DFT results

[SCAN+rVV10] BiInTeS2 [Pm]: energy of mixing ΔE_mix (reference states: BiInS3 and BiInTe3, both in space group R3m) = 39.28 meV/atom
[N12] ZrTaC, thin film exposing the (110) face, around 9 Å in thickness, indices relative to the ordered structure's axes: density of states within about 0.2 eV of the Fermi energy = 0.741 states/eV per atom